Computed values

formula; symmetry; system; functional; remark; result
Si-I; -; selenium-selenium pair (Se_Si–Se_Si), total spin moment of 1 μB in the +1 charge state and 0 μB in the 0 charge state; DD-r2SCAN + one-dimensional multiphonon theory with HSE06 coupling; "from an extrapolated curve; other routes probably dominate; such values missed their lab check badly, and real capture can be far faster"; electron-capture cross section of the +1 charge state at 300 K, direct multiphonon process 8.9e-18 cm²
β-Si₃N₄; -; platinum in an interstitial position (Ptᵢ), total spin moment of 1 μB in the -1 charge state and 0 μB in the -2 charge state; HSE06 + one-dimensional multiphonon theory; "one charge is never the lowest (negative U); such values missed their lab check badly, and real capture can be far faster"; "electron-capture cross section of the -1 charge state at 300 K, direct multiphonon process 5.6e-20 cm²; electron-capture cross section of the -1 charge state at 150 K, direct multiphonon process 5.7e-21 cm²; electron-capture cross section of the -1 charge state at 450 K, direct multiphonon process 2.1e-19 cm²; electron capture coefficient C_n at 300 K by direct multiphonon capture, initial charge state -1 7.7e-13 cm³/s; activation energy of the electron capture cross-section near 300 K, charge state -1 0.08 eV"
beta-Ga2O3; C2/m; W on Ga's site, on the Ga site with 6 O neighbours at a mean 2.00 Å, net spin 2 μB at charge +1 and 3 μB at charge 0; DD-r2SCAN + one-dimensional multiphonon theory with HSE06 coupling; "the carrier changes its orbital on the way; other routes probably dominate; such values missed their lab check badly, and real capture can be far faster"; electron-capture cross section of the +1 charge state at 300 K, direct multiphonon process 1.1e-13 cm²
monoclinic HfO₂; -; hydrogen-strontium pair (Hᵢ–Sr_Hf), total spin moment of 1 μB in the -2 charge state and 0 μB in the -3 charge state; HISS + one-dimensional multiphonon theory with HSE06 coupling; "one charge is never the lowest (negative U); the pair isn't bound at some charges; one vibration describes it poorly; depends on where the coupling is taken; such values missed their lab check badly, and real capture can be far faster"; electron-capture cross section of the -2 charge state at 300 K, direct multiphonon process 1.6e-19 cm²